Computed values

## orthorhombic MgPt₃O₆ (space group #65), O vacancy (VO), frac. coords [0.21, 0.37, 0], Wyckoff 8p
r2SCAN with HSE06 band edges results
E(0/−) - E_VBM: 0.54 eV
E_CBM - E(0/−): 0.79 eV

## baddeleyite (ZrO₂), Al interstitial defect (Alᵢ)
r2SCAN with HSE06 band edges results
remark: further charges may be stable
E(3+/2+) - E_VBM: 4.19 eV
E_CBM - E(3+/2+): 1.02 eV

## triclinic GaAl₃O₆ (space group #2), Ga self-interstitial (Gaᵢ)
HSE06 results
E(3+/+) - E_VBM: 3.67 eV
E_CBM - E(3+/+): 2.13 eV

## Dy2O3 (space group Ia-3), interstitial Dy
r2SCAN with HSE06 band edges results
remark: 4f levels left out
E(3+/2+) - E_VBM: 3.91 eV
E_CBM - E(3+/2+): 1.57 eV
E(2+/+) - E_VBM: 4.56 eV
E_CBM - E(2+/+): 0.92 eV
E(+/0) - E_VBM: 4.64 eV
E_CBM - E(+/0): 0.84 eV

## tetragonal CsLiHgTe₂ (space group #119), Li vacancy (VLi)
DD-RSH-CAM results
remark: further charges may be stable
E(0/−) - E_VBM: 0.16 eV
E_CBM - E(0/−): 1.79 eV

## triclinic K₅Na₃Mo₄O₁₆ (space group #1), K-on-Na antisite (KNa), site at 0.34 0.67 0.68, multiplicity 1, Wyckoff letter a
r2SCAN with HSE06 band edges results
E(+/0) - E_VBM: 1.14 eV
E_CBM - E(+/0): 4.73 eV

## tetragonal MgHgCd₂Se₄ (space group #121), Mg vacancy (VMg)
r2SCAN+rVV10 with HSE06 band edges results
remark: further charges may be stable
E(2+/0) - E_VBM: 0.44 eV
E_CBM - E(2+/0): 1.17 eV
E(0/2−) - E_VBM: 0.84 eV
E_CBM - E(0/2−): 0.77 eV

## tetragonal CdZn₃Se₄ (space group #115), Se self-interstitial (Seᵢ)
r2SCAN+rVV10 with HSE06 band edges results
E(+/0) - E_VBM: 0.23 eV
E_CBM - E(+/0): 1.88 eV